Simulation summary

[r²SCAN on r²SCAN+rVV10 geometries] freestanding (-111)-oriented monoclinic ZrO2 (P21/c) thin film with a thickness of 6 cation layers, with 2 H2O taken up on each face, doped with 1 Si for Zr per 44 Å² cell, dopants in the second cation layer (remark: the same calculation in r2SCAN+rVV10 missed its lab check): E_seg (vs. middle of the slab, negative = favorable) = -0.478 eV per Si
[r²SCAN on HSE06 geometries] alpha-Al2O3 [R-3c], interstitial W, charge +2, spin 1, about S6 symmetry, nucleus: O with 4 Al at 1.89 to 2.17 Å and 1 W at 2.08 Å, 2.08 Å from the atom with the most spin, mean of 6 alike (remark: in a test radical the isotropic part was over 25% off the all-electron value): isotropic hyperfine interaction with the oxygen-17 nucleus = -3.12 MHz, ¹⁷O anisotropic HFCC A_aniso (A∥ = A_iso + 2A_aniso) = 2.48 MHz
[r²SCAN+rVV10] OH/H-terminated AlN(10-10) (one OH per surface Al, one H per surface N), etch step *Al + *OH + HF(g) + H2O(g) → *Al-F + H2O(g) + H2O(g) (HF turning OH into H2O, with H2O as the proton's relay), supercell cross-section 0.93 nm² (remark: the surface is metastable, as it has a lower form): slab HOMO energy vs. vacuum before the reaction step = -6.95 eV, pre-reaction lowest unoccupied energy level of the slab with respect to vacuum = -1.85 eV, μ_⊥(TS) − μ_⊥(initial surface) per cell, positive toward the vacuum = 0.27 e Å
[ωB97M-V//ωB97X-D3(BJ)] gas-phase conversion of BBr2F to BBrF2 via protonolysis by HF with release of HBr: Eckart transmission coefficient for the highest-energy transition state at 100 °C = 1.8, Eckart transmission coefficient for the highest-energy transition state at 200 °C = 1.4, Eckart transmission coefficient for the highest-energy transition state at 300 °C = 1.3, Eckart transmission coefficient for the highest-energy transition state at 400 °C = 1.2
[PBEsol ΔSCF on HSE06 geometries] Si3N4/GaN structure with polar interfaces, Ga atom (bonded to 1 H at 1.76 Å and 4 N at 2.00 to 2.01 Å; bonded to the added H; 4.0 Å into the GaN from the interface at the N face (000-1) of GaN) at interstitial H (charge -1; 4.6 Å into the GaN from the interface at the N face (000-1) of GaN) in a stack (remark: atoms' shifts narrowly missed their lab check; one small model of the interface): XPS binding-energy shift of Ga 2p from the same atom's defect-free value = -0.75 eV, Ga 2p core-level shift in the initial-state approximation, with respect to the same atom in the absence of the defect = -0.71 eV, final-state contribution to the Ga 2p core-level shift relative to the same atom without the defect = -0.04 eV
[DFT-PBEsol] a-SiO2 with 4.1 surface OH sites per nm², band of the rock of CH3 bonded to Si (the 2nd highest in wavenumber of 3 such; one mode per cell) at the reacting site after the step O-H* + SiMe3(NEt2) → O-SiMe2(NEt2)* + CH4, supercell cross-section 1.5 nm² (remark: such values missed their lab check in r2SCAN+rVV10; one small patch, and a learned potential made the glass; the product may have lower forms): harm. freq. = 718 cm⁻¹
[RPBE//r²SCAN+rVV10] initially adsorbate-free p(2×2) buckled-dimer Si0.5Ge0.5(100), bearing 3.3 adsorbed O atoms per nm², removal of one surface atom as GeO(g), 1.23 nm^2 surface supercell (remark: not checked against measurements; a rebuilt layer, which a real surface needn't reach; an upper bound; one random arrangement of the alloy): ΔE_removal at the most favorable site found, with any ligands drawn from the surface = 3.33 eV
[ωB97X-D3(BJ)] gas-phase ligand-exchange reaction ReCl5 + AlH(CH3)2 → ReHCl4 + Al(CH3)2Cl: first reactant's reacting Re–Cl bond length = 2.29 Å, MBO of the reacting Re–Cl bond in reactant 1 = 1.04, net charge on the Re atom in reactant 1 by Hirshfeld partitioning = 0.46 e, R_Al–H (reacting bond in reactant 2) = 1.59 Å, BO_Mayer(Al–H) of the reacting bond in reactant 2 = 0.94, Hirshfeld charge at the Al center of the second reactant = 0.55 e
[rev-vdW-DF2] OH adsorbed on bare Ni(100), coverage 1.04 per nm², intact: shortest bond length between an O atom of the adsorbate and an Ni atom of the surface = 2.10 Å
[transition-state theory on RPBE with r²SCAN+rVV10's prefactor] single titanium adatom at the B-type step edge, with its triangular microfacet, on silver (111) (remark: the same calculation in r2SCAN+rVV10 missed its lab check on barriers; the adatom is metastable, as it's lower once it enters or rearranges the surface): ledge-diffusion hop rate per path along the step bottom at 25 °C = 2.8e+08 s⁻¹, ledge-diffusion hop rate per path along the step bottom at 100 °C = 1.7e+09 s⁻¹, ledge-diffusion hop rate per path along the step bottom at 250 °C = 1.4e+10 s⁻¹, ledge-diffusion hop rate per path along the step bottom at 400 °C = 4.3e+10 s⁻¹
[r²SCAN+rVV10] bare β-Si3N4(0001), surface N atom (bonded to 3 Si, and to Mg of the adsorbate; 1.6 Å below the adsorbate-free surface's top heavy atom) beside adsorbed MgCp2 (with a ligand detached from its metal), coverage 0.67 per nm² (remark: the surface is metastable, as it has a lower form; partly dissociated, with a bond stretched by over 18%; at best metastable, as a reacted form is lower): shortest N–Si bond length = 1.75 Å, distance from N to its farthest bonded Si neighbor = 1.77 Å, N–Mg bond length to the adsorbate = 2.27 Å
[rev-vdW-DF2] reaction Rh(C2H4)2(acac)* → Rh(C2H4)(acac)* + C2H4* on Rh(111) precovered with 10.2 Si per nm², 1.57 nm² cell, acac: acetylacetonate (remark: this method missed its lab check on clean surfaces' barriers; the surface itself rearranges; a bond is so stretched that an adsorbate may be little more than its pieces; an adsorbed state may be short-lived; no saddle was found on the path; further bonds break past the saddle): proposed-path barrier height above the adsorbed initial state = 0.63 eV
[ωB97M-V/SMD//B3LYP-D4 with 12 explicit outer waters and a learned potential's vibrations] aqueous conversion of [Pb(C6H5O2)(H2O)2]⁺ (seesaw, singlet, ligand bound by 1 phenolic O and 1 phenolic OH, protonated at coordinated phenolic O) to [Pb(C6H5O2)(H2O)5]⁺ (pentagonal pyramidal, singlet, ligand bound by 1 phenolic O, protonated at phenolic O), balanced by liquid water; ligand, in any protonation state: catecholate (remark: not checked against measurements; unsure by about 10 kJ/mol): standard Gibbs energy change at 25 °C = 13.0 kJ mol⁻¹
[LAK on r²SCAN geometries] amorphous In-Ga oxide (In:Ga = 1:2), H atom (of a hydroxyl; nearest O at 1.089 and 1.37 Å; its O has Ga at 1.87 Å (which has 4 O), Ga at 1.88 Å (4 O)) at interstitial H (charge -1; as a hydroxyl; nearest metals Ga at 2.4 Å, Ga at 2.4 Å, Ga at 2.5 Å, Ga at 2.7 Å and In at 2.9 Å) (remark: such values missed their lab check, which had only other elements; a learned potential made the glass; metals trap two of the electrons, and in HSE06 such forms are almost never as stable as charge +1; includes a lasting rearrangement of the glass): electric quadrupole coupling constant C_Q of the ²H nucleus = 0.054 MHz, η_Q = 0.38
[LAK on r²SCAN geometries] amorphous In-Ga-Zn oxide (In:Ga:Zn = 5:1:6), Zn atom (bonded to 4 O; 2.74 Å from the defect) at interstitial H (charge -1; as H on metal; nearest metals In at 1.8 Å, Ga at 2.2 Å, Zn at 2.6 Å, Zn at 2.7 Å and Ga at 2.9 Å) (remark: such values missed their lab check; a learned potential made the glass; usually not the lowest form at this charge): ⁶⁷Zn C_Q = -25.3 MHz
[harmonic transition-state theory on rev-vdW-DF2] surface reaction N2H4* → NH2NH* + H* over Mo(321) in the presence of 1.8 adsorbed acac groups per nm², 1.67 nm² cell, acac: acetylacetonate (remark: this method missed its lab check on clean surfaces' barriers; the layer has a lower arrangement that the search missed; any barrier to entering the layer is left out): log10(reaction probability per collision from the gas) at 300 °C, site blocking by the layer ignored = 0.0